Simulation summary

When C16H13Cl5CoN4 in P-1, triclinic is calculated with r2SCAN+rVV10, the mean atomic volume is 11.4 Å³/atom.